Simulation summary

Calculations on the B2 ruthenium aluminide(110) surface with the study of adsorption in HSE06+D4 (starting from r²SCAN's structures) yield a CO adsorption energy (HSE06+D4) of -2.583 eV.
Calculations on the ZrCuGe(210) surface [Pnma] with PBEsol yield a workfunction of 4.28 eV.
Calculations on a neutral Y vacancy in YMn2O5 [Pbam] with r2SCAN yield a change in total cell magnetization due to one vacancy of 1 μ_B.
Calculations on Ba24MnSn7O40 [I-4] with r2SCAN yield a volume of 18.9 A^3/atom.
Calculations on CaBi2Se4 [R-3m] with HSE06 yield a calculated direct gap Eg^dir of 1.81 eV, a calculated energy gap including spin-orbit interaction of 1.06 eV, a ρ_calc of 6.04 g/cm3 and an energy relative to competing phases of 16 meV per atom.
Calculations on CaCu3S3 [R-3] with r2SCAN yield a bulk modulus K of 71 GPa.
With r²SCAN+rVV10, we obtain for U2Tc [Cmmm] a ρ_calc of 17.20 g/cm3, an energy relative to competing phases of 144 meV per atom, a cohesive energy (E_coh) of 6.18 eV atom⁻¹ and an electronic DOS g(EF) of 1.55 per eV per atom.
With r2SCAN, we obtain for Ba24Bi15O60(PO4) [R3m] a formation energy from the elements of -1.99 eV atom⁻¹.